formula, space group, system, functional, remark, mean electron effective mass [m_e]
BaINSr, No. 160, -, WC, -, 0.53
ordered PbS₀.₅Se₀.₂₅Te₀.₂₅, No. 6, -, optB86b-vdW, -, 0.44
B1 CaSe, -, -, LDA, -, 0.39
Pb₃SSeTe, No. 156, -, r²SCAN, -, 0.16
ordered Ge₀.₁₂₅Si₀.₈₇₅, No. 38, under biaxial strain of -0.5% in the (100) plane, LDA, doubtful, 0.31
Bi₂GeMnTe₅, No. 156, -, GGA-PBEsol, doubtful, 0.21
TlAlH4, I-4m2, -, GGA-PBE, -, 0.44
AlInO3, R3c, -, GGA-PBEsol, -, 0.30